Simulation summary

## AuLa$_3$N$_3$ (space group P4/mmm, No. 123)
PBEsol results
E$_f$: -1.2 eV atom⁻¹

## AgGaNiSc (space group P-6m2, No. 187)
TM results
remark: doubtful: it includes the strain energy of another functional's geometry
E$_f$: -0.4 eV atom⁻¹

## perovskite GeMgO$_3$ (space group Pnma, No. 62)
r2SCAN results
E$_f$: -2.3 eV atom⁻¹
measured: GeMgO3 (phase not stated): formation enthalpy -1208.3 kJ/mol (298 K)

## AsGa$_4$N$_2$P (space group Cm, No. 8)
r2SCAN results
E$_f$: -0.2 eV atom⁻¹

## KMoBr6 (space group R-3m)
AM05 results
remark: doubtful: it includes the strain energy of another functional's geometry
E$_f$: -1.1 eV atom⁻¹

## In$_3$Ni$_{12}$Sn (space group P4/mmm, No. 123)
HSE06 results
remark: doubtful
E$_f$: -0.1 eV atom⁻¹

## Sc2SiSe (space group R-3m)
RPA@r2SCAN results
E$_f$: -1.2 eV atom⁻¹

## OPU (space group P4/nmm, No. 129)
SevenNet-l3i5 (machine-learned potential) results
E$_f$: -1.8 eV atom⁻¹